DFT results

rev-vdW-DF2 predicts that SiH4 adsorbed on Si-terminated tetragonal WSi2(112) precovered with 14.5 Si per nm² (1.24 nm² cell) (remark: the surface itself rearranges; the layer rearranges into a lower form than its reference; an adsorbed state may be short-lived; the search may have missed a lower arrangement of the layer) has an adsorbate net charge from Bader charge analysis of -0.03 e, a ΔΦ (after minus before adsorption) of 0.01 eV and a highest harmonic vibrational frequency of the adsorbate of 2176 cm-1.
r2SCAN+rVV10 predicts that O2 on the α-cristobalite SiO2(101) facet with 4.9 OCH3 moieties per nm² (coverage 0.61 per nm², intact) (remark: at best metastable, as a reacted form is lower in r2SCAN+rVV10) has a Q_Bader(adsorbate), net of -0.01 e, an adsorption-induced vacuum level shift of 0.04 eV and a magnitude of the net Hirshfeld spin moment on the adsorbate of 1.97 μ_B.